crystal, symmetry, functional, result
Pd8SeSi2, #12, r²SCAN, field gradient Vzz (Si) 0.71 ×10²¹ V/m²; field gradient's asymmetry (Si) 0.97; field gradient Vzz (Se) -3.09 ×10²¹ V/m²; field gradient's asymmetry (Se) 0.65
La2CdCl8, C2/m, r2SCAN+rVV10, electron mass within layers 43 m_e; electron density of states mass 15 m_e; effective density of conduction states at 300 K 1.5e+21 per cm³; distance to the next conduction band 0.00 eV; hole mass 4.0 m_e; hole mass within layers 3.0 m_e
Y3Ag2In3, P-62m, r²SCAN, states at the Fermi level 0.55 per eV per atom
BiF8K3, #15, r²SCAN, nearest neighbours (Bi–F) 2.11 Å; nearest neighbours (K–F) 2.58 Å